Computed values

Calculations on Ti₂FePt intermetallic (P4/mmm, tetragonal) with SevenNet-l3i5 (machine-learned potential) (remark: doubtful: it relaxed to a cell whose proportions differ from the given one's by over 8%; without LO-TO splitting) yield a highest zone-center phonon frequency of 242 cm⁻¹.